Calculations on interstitial Sn (Sn<sub>i</sub>) diffusion in hexagonal NbB<sub>2</sub> [#191] with r²SCAN (remark: not checked against measurements; the ideal crystal is unstable in this method) yield an activation energy for migration within the (001) plane of 2.19 eV, an upper bound on the migration barrier for three-dimensional diffusion of 4.91 eV, a transition-state solution energy of Sn, highest saddle, vs. elemental bulk Sn of 15.07 eV, an energy cost of the true interstitial over the most stable form, where it replaces a host atom on its site of 0.64 eV and a direct interstitial hopping barrier (no intermediate substitutional configuration) of 4.34 eV. With r²SCAN, we obtain for Sb migration by the interstitial mechanism in ZrB2 [P6/mmm] (remark: not checked against measurements) an activation energy for migration within the (001) plane of 3.30 eV, an upper bound on the migration barrier for three-dimensional diffusion of 6.08 eV, an energy cost of the true interstitial over the most stable form, where it replaces a host atom on its site of 3.58 eV and a direct interstitial hopping barrier (no intermediate substitutional configuration) of 2.87 eV. With r²SCAN, we obtain for interstitial Si in MoSi2 [I4/mmm] (remark: this method missed its lab check on diffusion in compounds) an in-plane migration energy E<sub>m</sub> (⊥ c) of 0.36 eV. With r²SCAN, we obtain for Sb diffusion via vacancies in trigonal Ta<sub>2</sub>C [#164] (substitutional on the Ta site, paired with V_Ta) (remark: not checked against measurements; activation energies built on it missed their lab check) an activation energy for migration within the (001) plane of 5.23 eV, an upper bound on the migration barrier for three-dimensional diffusion of 6.91 eV and a peak energy of the highest impurity–vacancy exchange step, measured from the most strongly bound impurity–vacancy pair of 5.23 eV. Calculations on In diffusion via vacancies in cubic PtAl<sub>2</sub> [#225] (substitutional on the Al site, paired with V_Al) with optB86b-vdW on r2SCAN geometries (remark: not checked against measurements; activation energies built on it missed their lab check) yield a migration barrier in all three dimensions of 0.91 eV and a peak energy of the highest impurity–vacancy exchange step, measured from the most strongly bound impurity–vacancy pair of 0.63 eV. With r²SCAN, we obtain for In migration by the interstitial mechanism in V2AlC [P63/mmc] (remark: not checked against measurements) an activation energy for migration within the (001) plane of 1.01 eV, an upper bound on the migration barrier for three-dimensional diffusion of 8.64 eV, a transition-state solution energy of In, highest saddle, vs. elemental bulk In of 5.44 eV, an energy cost of the true interstitial over the most stable form, where it replaces a host atom on its site of 0.99 eV and a direct interstitial hopping barrier (no intermediate substitutional configuration) of 7.92 eV. With r²SCAN, we obtain for W_Si–V_Si defect complex in tetragonal WSi<sub>2</sub> [#139] (remark: this method missed its lab check on diffusion in compounds; a lower path may exist; uses lower magnetic states in which it wasn't relaxed) an activation energy for migration along [001] of 3.47 eV. Calculations on Sn diffusion via vacancies in cubic TaC [#225] (substitutional on the C site, paired with V_C) with optB86b-vdW on r2SCAN geometries (remark: not checked against measurements; activation energies built on it missed their lab check) yield a migration barrier in all three dimensions of 3.39 eV and a peak energy of the highest impurity–vacancy exchange step, measured from the most strongly bound impurity–vacancy pair of 3.22 eV. Calculations on interstitial Ti (Ti<sub>i</sub>) diffusion in ZB InP (path: the lowest for long-range travel, charge +4) with r²SCAN yield an activation energy for migration of 2.21 eV. Calculations on Mg diffusion via vacancies in tetragonal IrO<sub>2</sub> [#136] (substitutional on the Ir site, paired with V_Ir) with PBEsol on r2SCAN geometries (remark: not checked against measurements; a structure wasn't relaxed in its final electronic state; activation energies built on it missed their lab check) yield an energy barrier for migration parallel to [1-10] of 5.01 eV, an upper bound on the migration barrier for three-dimensional diffusion of 5.11 eV and a peak energy of the highest impurity–vacancy exchange step, measured from the most strongly bound impurity–vacancy pair of 3.06 eV. With r²SCAN, we obtain for interstitial Cu diffusion along the (10-13) twin boundary in WC-type TaN (remark: not checked against measurements) a migration activation energy E<sub>a</sub>,m parallel to [1-210] of 1.48 eV and a migration activation energy E<sub>a</sub>,m parallel to [30-3-2] of 6.32 eV. Calculations on Ir diffusion via vacancies in cubic NbC [#225] (substitutional on the Nb site, paired with V_Nb) with PBEsol on r2SCAN geometries (remark: not checked against measurements; the ideal crystal is unstable in this method; activation energies built on it missed their lab check) yield a migration barrier in all three dimensions of 4.27 eV and a peak energy of the highest impurity–vacancy exchange step, measured from the most strongly bound impurity–vacancy pair of 2.40 eV. Calculations on diffusion of the pair of substitutional Sb and a vacancy on Si sites along the (113) twin boundary in C54 TiSi2 (a, b, c in order of increasing length) with RPBE (remark: not checked against measurements) yield a migration activation energy E<sub>a</sub>,m parallel to [1-10] of 1.85 eV, an in-plane migration barrier perpendicular to [1-10] of 2.41 eV, an excess migration barrier over bulk for the easiest direction of 0.94 eV and a migration barrier in the easiest direction minus the bulk's, plus the segregation energy of -1.38 eV. With RPBE on r2SCAN geometries, we obtain for Ir migration by the vacancy mechanism in Al [Fm-3m] (on Al's site, paired with a vacancy of Al) (remark: not checked against measurements) a migration barrier in all three dimensions of 1.44 eV, a peak energy of the highest impurity–vacancy exchange step, measured from the most strongly bound impurity–vacancy pair of 1.44 eV and a vacancy–solute binding energy, positive for attraction of 0.03 eV. Calculations on V migration by the vacancy mechanism in MoP [P-6m2] (on Mo's site, paired with a vacancy of Mo) with PBEsol on r2SCAN geometries (remark: not checked against measurements; activation energies built on it missed their lab check) yield an activation energy for migration within the (001) plane of 4.12 eV, an upper bound on the migration barrier for three-dimensional diffusion of 5.66 eV and a peak energy of the highest impurity–vacancy exchange step, measured from the most strongly bound impurity–vacancy pair of 3.36 eV. With optB86b-vdW on r2SCAN geometries, we obtain for Pt diffusion via vacancies in hexagonal VN [#187] (substitutional on the N site, paired with V_N) (remark: not checked against measurements; an upper bound; activation energies built on it missed their lab check) a migration barrier in all three dimensions of 3.61 eV and a peak energy of the highest impurity–vacancy exchange step, measured from the most strongly bound impurity–vacancy pair of 1.41 eV. With PBEsol on r2SCAN geometries, we obtain for Bi diffusion via vacancies in cubic Cu [#225] (substitutional on the Cu site, paired with V_Cu) (remark: not checked against measurements) a migration barrier in all three dimensions of 0.93 eV, a peak energy of the highest impurity–vacancy exchange step, measured from the most strongly bound impurity–vacancy pair of 0.26 eV and a vacancy–solute binding energy, positive for attraction of 0.65 eV. Calculations on vanadium diffusion via vacancies in orthorhombic Ni<sub>2</sub>Si [#62] (Ni-site species + V_Ni pair, cell setting with b < a < c) with optB86b-vdW on r2SCAN geometries (remark: not checked against measurements; activation energies built on it missed their lab check) yield an energy barrier for migration parallel to [010] of 1.59 eV, an upper bound on the migration barrier for three-dimensional diffusion of 1.92 eV and a peak energy of the highest impurity–vacancy exchange step, measured from the most strongly bound impurity–vacancy pair of 1.30 eV. Calculations on Nb migration by the vacancy mechanism in IrSi [Pnma] (on Ir's site, paired with a vacancy of Ir, axes b < a < c) with RPBE on r2SCAN geometries (remark: not checked against measurements; an upper bound; activation energies built on it missed their lab check) yield an energy barrier for migration parallel to [010] of 2.81 eV, an upper limit of the migration energy within the (001) plane of 3.20 eV, an upper bound on the migration barrier for three-dimensional diffusion of 3.20 eV and a peak energy of the highest impurity–vacancy exchange step, measured from the most strongly bound impurity–vacancy pair of 2.64 eV. With r²SCAN, we obtain for Rh diffusion via vacancies in hexagonal MoC [#187] (substitutional on the Mo site, paired with V_Mo) (remark: not checked against measurements; activation energies built on it missed their lab check) an activation energy for migration within the (001) plane of 3.31 eV, an upper bound on the migration barrier for three-dimensional diffusion of 3.47 eV and a peak energy of the highest impurity–vacancy exchange step, measured from the most strongly bound impurity–vacancy pair of 3.31 eV. With RPBE on r2SCAN geometries, we obtain for Pt migration by the vacancy mechanism in Pd2Si [P-62m] (on Pd's site, paired with a vacancy of Pd) (remark: not checked against measurements; activation energies built on it missed their lab check) an energy barrier for migration parallel to [001] of 0.96 eV, an upper bound on the migration barrier for three-dimensional diffusion of 1.16 eV and a peak energy of the highest impurity–vacancy exchange step, measured from the most strongly bound impurity–vacancy pair of 0.93 eV. With r²SCAN, we obtain for v<sub>Ca</sub>-mediated Na<sub>Ca</sub> diffusion in fluorite CaF<sub>2</sub> (path: the lowest for long-range travel, charge -3) (remark: the pair may not be bound; not checked against measurements) an activation energy for migration of 2.01 eV, a pressure derivative of the migration barrier, dE_m/dP of 10.1 Å^3, a rate of change of the diffusion barrier with equibiaxial tensile strain in the (001) plane, lowest value over orientations of -161 meV/%, a dE_m/dε for in-plane biaxial strain, (001) plane (ε > 0 in tension, max. over orientations) of 3 meV/%, a smallest signed change in migration barrier per unit tensile strain over all orientations, uniaxial stress along [110] of -57 meV/% and a max. dE_m/dε over orientations (uniaxial stress ∥ [110], tensile ε > 0) of 59 meV/%. With RPBE on r2SCAN geometries, we obtain for In diffusion via vacancies in cubic RhAl [#221] (substitutional on the Al site, paired with V_Al) (remark: not checked against measurements; activation energies built on it missed their lab check) a migration barrier in all three dimensions of 1.94 eV and a peak energy of the highest impurity–vacancy exchange step, measured from the most strongly bound impurity–vacancy pair of 1.94 eV. Calculations on interstitial Mg (Mg<sub>i</sub>) diffusion in hexagonal NbSi<sub>2</sub> [#180] with RPBE on r2SCAN geometries (remark: not checked against measurements) yield an energy barrier for migration parallel to [001] of 0.93 eV, a migration barrier in all three dimensions of 1.14 eV and a transition-state solution energy of Mg, highest saddle, vs. elemental bulk Mg of 5.34 eV. Calculations on interstitial Ge (Ge<sub>i</sub>) diffusion in cubic Sc<sub>2</sub>O<sub>3</sub> (path: the lowest for long-range travel, charge 0) with r²SCAN (remark: not checked against measurements) yield an activation energy for migration of 1.38 eV, a pressure derivative of the migration barrier, dE_m/dP of 5.0 Å^3, a rate of change of the diffusion barrier with equibiaxial tensile strain in the (001) plane, lowest value over orientations of -176 meV/%, a dE_m/dε for in-plane biaxial strain, (001) plane (ε > 0 in tension, max. over orientations) of 93 meV/%, a smallest signed change in migration barrier per unit tensile strain over all orientations, uniaxial stress along [110] of -67 meV/% and a max. dE_m/dε over orientations (uniaxial stress ∥ [110], tensile ε > 0) of 96 meV/%. Calculations on interstitial Cr (Cr<sub>i</sub>) diffusion in hexagonal HfB<sub>2</sub> [#191] with optB86b-vdW on r2SCAN geometries (remark: not checked against measurements) yield an activation energy for migration within the (001) plane of 1.43 eV, a migration barrier in all three dimensions of 1.61 eV, an energy cost of the true interstitial over the most stable form, where it replaces a host atom on its site of 0.73 eV and a direct interstitial hopping barrier (no intermediate substitutional configuration) of 0.70 eV. With optB86b-vdW on r2SCAN geometries, we obtain for W diffusion via vacancies in orthorhombic RhSi [#62] (Rh-site species + V_Rh pair, cell setting with b < a < c) (remark: not checked against measurements; an upper bound; activation energies built on it missed their lab check) an energy barrier for migration parallel to [010] of 2.65 eV, an upper limit of the migration energy within the (001) plane of 2.84 eV, an upper bound on the migration barrier for three-dimensional diffusion of 3.36 eV and a peak energy of the highest impurity–vacancy exchange step, measured from the most strongly bound impurity–vacancy pair of 2.35 eV. Calculations on Be migration by the vacancy mechanism in HfN [Fm-3m] (on Hf's site, paired with a vacancy of Hf) with PBEsol on r2SCAN geometries (remark: not checked against measurements; activation energies built on it missed their lab check) yield a migration barrier in all three dimensions of 3.53 eV and a peak energy of the highest impurity–vacancy exchange step, measured from the most strongly bound impurity–vacancy pair of 0.65 eV. With RPBE on r2SCAN geometries, we obtain for Nb diffusion via vacancies in hexagonal Hf [#194] (substitutional on the Hf site, paired with V_Hf) (remark: not checked against measurements) an activation energy for migration within the (001) plane of 0.77 eV, an upper bound on the migration barrier for three-dimensional diffusion of 0.80 eV, a peak energy of the highest impurity–vacancy exchange step, measured from the most strongly bound impurity–vacancy pair of 0.77 eV and a vacancy–solute binding energy, positive for attraction of 0.10 eV. With GGA-PBEsol, we obtain for interstitial Cl (Cl<sub>i</sub>) diffusion in theta-Al<sub>2</sub>O<sub>3</sub> (path: the lowest for long-range travel along one line, charge +1) (remark: not checked against measurements) an activation energy for migration of 0.06 eV. With GGA-PBEsol, we obtain for diffusion of the Mo self-interstitial along the coincidence interface of tetragonal MoSi2(110) with Ti-terminated TiN(111) (matched at 4:9 surface cells, rotated by 0.1°, TiN strained by 0.9% and 0.6%) (remark: the same calculation in r2SCAN missed its lab check; an idealized interface; may depend on the cell's width; the defect's lowest form includes an antisite, and might come apart; a path might leave an antisite behind) a migration activation energy E<sub>a</sub>,m parallel to [-111] of 2.02 eV, an in-plane migration barrier perpendicular to [-111] of 2.02 eV, an excess migration barrier over bulk for the easiest direction of 0.79 eV and a migration barrier in the easiest direction minus the bulk's, plus the segregation energy of -2.10 eV. With PBEsol on r2SCAN geometries, we obtain for Mo diffusion via vacancies in hexagonal Ti<sub>3</sub>SiC<sub>2</sub> [#194] (substitutional on the Si site, paired with V_Si) (remark: not checked against measurements; activation energies built on it missed their lab check) an activation energy for migration within the (001) plane of 0.89 eV and a peak energy of the highest impurity–vacancy exchange step, measured from the most strongly bound impurity–vacancy pair of 0.89 eV.